{"compound": "trigonal C4 K3 S1", "space_group": "P3m1, no. 156", "method": "r2SCAN+rVV10", "contrast of the reflectance between polarisations at 1064 nm [points]": 68}